- intermetallic YCoAl₂ (Cmcm), (001) surface, 14.0 Å slab: DFT (r2SCAN) surface energy γ 1.68 J m-2
- InTi₄GeC₂ (P6̄m2), (112̄0) surface, 6.2 Å slab: DFT (PBEsol) surface energy γ 2.50 J m-2